Computed values

- Np2ClF6 in Immm: r²SCAN+U net spin moment 0.78 μB/atom
- Ti4CO5 in C2/m: r²SCAN+U net spin moment 0.00 μB/atom
- CsBeCrS3 in Cmcm: r²SCAN net spin moment 0.00 μB/atom
- BiCrGeO6 in P42nm: r²SCAN+U net spin moment 0.00 μB/atom
- CaLaY in P4/nmm: r²SCAN net spin moment 0.00 μB/atom
- FePaOsO6 in C2/c: r²SCAN+U net spin moment 0.11 μB/atom
- Li2CuHgF6 in P21/c: r²SCAN+U net spin moment 0.00 μB/atom
- Co2Mn3Sn(PO4)6 in P1: r²SCAN+U net spin moment 0.31 μB/atom
- V6Ge2B in P-62m: r²SCAN net spin moment 0.00 μB/atom
- Ga2CrSbO8 in Cmmm: r²SCAN+U net spin moment 0.00 μB/atom
- Hg2F5 in P-1: r²SCAN net spin moment 0.00 μB/atom
- MgFe4Rh5 in P4/mmm: r²SCAN net spin moment 1.81 μB/atom